Calculated properties

[r2SCAN+rVV10] Sb2OS2 in P4/nmm, (001) surface: surface energy = 0.2 J/m2
[r2SCAN meta-GGA] ScCo6Ge6 in P6/mmm, (0001) surface: surface energy = 1.7 J/m2
[r2SCAN+rVV10] Cs4P2Se9 in C2/c, (010) surface plane: surface energy = 0.2 J/m2
[DFT (PBEsol)] Hf2RuAl3 in P63/mmc, (20-21) surface: surface energy = 2.0 J/m2
[r2SCAN+rVV10] As2SSe2 in C2/m, (100) surface plane: surface energy = 0.2 J/m2
[r2SCAN meta-GGA] KN5 in Cmcm, (100) surface plane: surface energy = 0.1 J/m2
[r2SCAN meta-GGA] Co3Fe4 in R-3m, (10-11) surface plane: surface energy = 2.8 J/m2
[r2SCAN+rVV10] CsSbSe2 in P21/c, (111) surface plane: surface energy = 0.3 J/m2
[r2SCAN meta-GGA] Li2O3Ru in C2/m, (131) surface plane: surface energy = 1.0 J/m2
[r2SCAN+rVV10] Nb3S3Ta6Te2 in P21/m, (001) surface plane: surface energy = 0.7 J/m2
[DFT (PBEsol)] NiAs-type ScTe in P63/mmc, (20-21) surface: surface energy = 0.8 J/m2
[r2SCAN meta-GGA] O3PbRb2 in Cmc21, (100) surface plane: surface energy = 0.4 J/m2
[DFT (PBEsol)] Si2ON2 in Cmc21, (100) surface: surface energy = 2.6 J/m2
[r2SCAN meta-GGA] N6Sc8Ti in R-3, (2-1-16) surface plane: surface energy = 1.4 J/m2
[r2SCAN meta-GGA] Al11Mn4 in P-1, (103) surface plane: surface energy = 1.5 J/m2
[r2SCAN+rVV10] As4Ga4HgSe in R3m, (0001) surface plane (remark: may be polar): surface energy = 0.8 J/m2
[r2SCAN meta-GGA] Co4Fe3Si in I4/mmm, (100) surface plane: surface energy = 2.5 J/m2
[r2SCAN+rVV10] Ge2O6Sn in C2/c, (310) surface plane (remark: perhaps lowered by a distortion): surface energy = 1.2 J/m2
[r2SCAN meta-GGA] AlO5Ti2 in C2/m, (201) surface plane: surface energy = 1.0 J/m2
[r2SCAN meta-GGA] AsPdS in P213, (100) surface plane: surface energy = 0.5 J/m2
[r2SCAN+rVV10] melilite-type Ge2O7Sr2Zn, (221) surface plane: surface energy = 1.2 J/m2
[r2SCAN meta-GGA] BeMgTe2 in I-42d, (110) surface plane: surface energy = 0.4 J/m2
[r2SCAN meta-GGA] AsBCs3P in Cc, (110) surface plane: surface energy = 0.2 J/m2
[r2SCAN meta-GGA] In6Ti2O13 in R-3, (21-34) surface: surface energy = 1.0 J/m2
[r2SCAN meta-GGA] HgIn4P4S in R3m, (11-20) surface plane: surface energy = 0.6 J/m2
[r2SCAN meta-GGA] HfZrW4 in F-43m, (210) surface: surface energy = 3.3 J/m2
[r2SCAN+rVV10] stannite Cu2HgSiTe4, (103) surface plane: surface energy = 0.5 J/m2
[r2SCAN meta-GGA] Ti6Co7Al16 in Fm-3m, (110) surface: surface energy = 2.0 J/m2
[r2SCAN meta-GGA] Co2Ge2Th in I4/mmm, (116) surface plane: surface energy = 1.5 J/m2
[r2SCAN meta-GGA] C15 MgZn2 in Fd-3m, (100) surface: surface energy = 1.0 J/m2
[r2SCAN meta-GGA] RuTa4 in I4/m, (310) surface plane: surface energy = 2.7 J/m2
[r2SCAN+rVV10] AlGa7Sb8 in F-43m, (100) surface plane: surface energy = 0.9 J/m2